amorphous InGaZnO4 generated with a cooling rate of 3 K/ps, In atom (bonded to 5 O; 3.41 Å from the defect) at an O vacancy holding two H (charge 0; as two H on metals; the missing O was bonded to 3 Ga; nearest metals Ga at 1.6 Å, Ga at 2.1 Å, Ga at 2.8 Å, Ga at 2.9 Å and Zn at 3.3 Å); LAK on r2SCAN geometries (remark: such values missed their lab check, which had only other elements; a learned potential made the glass; includes a lasting rearrangement of the glass); ¹¹⁵In C_Q -236 MHz